Simulation summary

Task: estimate the HSE06 + spin-orbit coupling result for the ZnSSe (Se fraction 0.6875)–GaAsP (P fraction 0.4375) heterointerface on a (110) GaAs substrate.
Answer: band offset VBM(ZnS₀.₃₁₂₅Se₀.₆₈₇₅) − VBM(GaAs₀.₅₆₂₅P₀.₄₃₇₅) -0.896 eV, computed energy gap of ZnS₀.₃₁₂₅Se₀.₆₈₇₅ 2.38 eV and computed energy gap of GaAs₀.₅₆₂₅P₀.₄₃₇₅ 1.59 eV

Task: estimate the a dielectric-dependent hybrid + spin-orbit coupling result for β-Al0.25In0.25Ga1.5O3/β-Al0.25Ga1.75O3 on β-Ga2O3(−201) (remark: this method failed a lab check: barrier for holes).
Answer: band offset VBM(β-Al₀.₂₅In₀.₂₅Ga₁.₅O₃) − VBM(β-Al₀.₂₅Ga₁.₇₅O₃) 0.104 eV

Q: What does HSE06 + spin-orbit coupling give for the Ge–InGaAs (In fraction 0.1875) heterointerface on a (110) Ge substrate?
A: The band offset VBM(Ge) − VBM(In₀.₁₈₇₅Ga₀.₈₁₂₅As) is 0.463 eV, the computed energy gap of Ge is 0.716 eV and the computed energy gap of In₀.₁₈₇₅Ga₀.₈₁₂₅As is 1.06 eV.

Q: What does HSE06 + spin-orbit coupling give for the Al₀.₁₈₇₅Ga₀.₈₁₂₅As₀.₆₂₅Sb₀.₃₇₅–Al₀.₁₂₅Ga₀.₈₇₅As₀.₅Sb₀.₅ heterointerface on a (001) InP substrate?
A: The band offset VBM(Al₀.₁₈₇₅Ga₀.₈₁₂₅As₀.₆₂₅Sb₀.₃₇₅) − VBM(Al₀.₁₂₅Ga₀.₈₇₅As₀.₅Sb₀.₅) is -0.0452 eV and the computed energy gap of Al₀.₁₈₇₅Ga₀.₈₁₂₅As₀.₆₂₅Sb₀.₃₇₅ is 0.893 eV.

Task: estimate the a dielectric-dependent hybrid + spin-orbit coupling result for the Ca₀.₅Pb₀.₅Zr₀.₅Hf₀.₅O₃–KTaO₃ heterointerface on a (001) Ca₀.₅Pb₀.₅Zr₀.₅Hf₀.₅O₃ substrate.
Answer: band offset VBM(Ca₀.₅Pb₀.₅Zr₀.₅Hf₀.₅O₃) − VBM(KTaO₃) 0.893 eV, computed energy gap of Ca₀.₅Pb₀.₅Zr₀.₅Hf₀.₅O₃ 4.48 eV and computed energy gap of KTaO₃ 3.62 eV

Task: estimate the HSE06 + spin-orbit coupling result for the Ge–AlPSb (Sb fraction 0.375) heterointerface on a (110) Ge substrate.
Answer: band offset VBM(Ge) − VBM(AlP₀.₆₂₅Sb₀.₃₇₅) 0.770 eV, computed energy gap of Ge 0.716 eV and computed energy gap of AlP₀.₆₂₅Sb₀.₃₇₅ 1.25 eV

Task: estimate the HSE06 + spin-orbit coupling result for the GaSb–In₀.₆₂₅Al₀.₁₈₇₅Ga₀.₁₈₇₅As₀.₃₇₅Sb₀.₆₂₅ heterointerface on a (001) GaSb substrate.
Answer: band offset VBM(GaSb) − VBM(In₀.₆₂₅Al₀.₁₈₇₅Ga₀.₁₈₇₅As₀.₃₇₅Sb₀.₆₂₅) 0.152 eV and computed energy gap of GaSb 0.589 eV

Q: What does a dielectric-dependent hybrid + spin-orbit coupling give for BaSn0.75Ti0.25O3/KNbO3 on SrHfO3(001)?
A: The band offset VBM(BaSn₀.₇₅Ti₀.₂₅O₃) − VBM(KNbO₃) is -0.628 eV, the computed energy gap of BaSn₀.₇₅Ti₀.₂₅O₃ is 4.35 eV and the computed energy gap of KNbO₃ is 2.72 eV.

Q: What does HSE06 + spin-orbit coupling give for the InGaN (In fraction 0.3125)–GaN heterointerface on a (101̄0) ZnO substrate (remark: this method failed a lab check: barrier for holes)?
A: The band offset VBM(In₀.₃₁₂₅Ga₀.₆₈₇₅N) − VBM(GaN) is 0.253 eV.

Q: What does HSE06 + spin-orbit coupling give for the GaN–AlGaN (Al fraction 0.8125) heterointerface on a (0001) Al₀.₈₁₂₅Ga₀.₁₈₇₅N substrate (remark: this method failed a lab check: barrier for holes)?
A: The band offset VBM(GaN) − VBM(Al₀.₈₁₂₅Ga₀.₁₈₇₅N) is 0.714 eV.

Q: What does a dielectric-dependent hybrid + spin-orbit coupling give for the β-Al₀.₂₅In₀.₂₅Ga₁.₅O₃–β-Al₀.₅In₀.₅GaO₃ heterointerface on a (2̄01) β-In₀.₅Ga₁.₅O₃ substrate (remark: this method failed a lab check: barrier for holes)?
A: The band offset VBM(β-Al₀.₂₅In₀.₂₅Ga₁.₅O₃) − VBM(β-Al₀.₅In₀.₅GaO₃) is -0.215 eV.

Q: What does HSE06 + spin-orbit coupling give for the GaN–InAlN (In fraction 0.1875) heterointerface on a (0001) AlN substrate (remark: this method failed a lab check: barrier for holes)?
A: The band offset VBM(GaN) − VBM(In₀.₁₈₇₅Al₀.₈₁₂₅N) is 0.0863 eV.